HSE06-D3(BJ)//r2SCAN+rVV10 with a ωB97M-V cluster correction predicts that the etch step (*NH)2(*O)SiF + HF(g) + H2O(g) → (*NH)2SiF2 + *OH + H2O(g) (HF breaking the Si-O back bond, with H2O as the proton's relay; NH in place of two of the site's O neighbours) on hydroxylated α-cristobalite SiO2(101) (4.9 OH/nm², single silanols) (1.63 nm² cell) (remark: not checked against measurements) has a coadsorption energy E_coads of both reactant molecules (negative = bound) of -1.17 eV, an E_rxn (non-interacting products minus non-interacting reactants) of -0.01 eV, a reaction energy before product desorption (relative to isolated reactants) of -0.71 eV and an E_des of the gaseous product of 0.70 eV.